CaO was studied in AFQMC, where its cohesive energy E_c equals 5.516 eV per atom. As measured, it has a cohesive energy of 5.5045 eV per atom (cubic, 0 K).
InSeF (space group C2/m, no. 12) was studied in AFQMC, where its cohesive energy E_c equals 3.560 eV per atom.